First-principles data

With PBEsol, we obtain for bct Sn in #139 a calculated density of 7.537 g/cm³, an average nearest-neighbor distance ⟨dNN⟩ of 3.255 Å and an avg. NN distance at the Sn site (8 neighbors) of 3.255 Å. In experiments on Sn (β (white), I41/amd), the density is 7290 kg/m³ (293 K).
With PBE, we obtain for orthorhombic GeHfCSn in #25 a calculated density of 7.502 g/cm³, an average nearest-neighbor distance ⟨dNN⟩ of 2.305 Å, an a-axis lattice constant of 3.427 Å, a lattice parameter b of 3.660 Å, a lattice parameter c of 6.740 Å and an avg. NN distance at the Hf site (2 neighbors) of 2.155 Å.
With PBE, we obtain for tetragonal HfTiSi₂O₈ in #119 a calculated density of 5.390 g/cm³, an average nearest-neighbor distance ⟨dNN⟩ of 1.710 Å, an a-axis lattice constant of 6.514 Å, a lattice parameter c of 5.962 Å and an avg. NN distance at the Ti site (8 neighbors) of 2.138 Å.
With PBEsol, we obtain for tetragonal Ti₂Ag in #139 a calculated density of 6.810 g/cm³, an average nearest-neighbor distance ⟨dNN⟩ of 2.805 Å, an a-axis lattice constant of 2.890 Å, a lattice parameter c of 11.88 Å and an avg. NN distance at the Ti site (12 neighbors) of 2.848 Å. As measured, Ti2Ag (I4/mmm) has a = 2.95 Å (MoSi2 type (C11b)).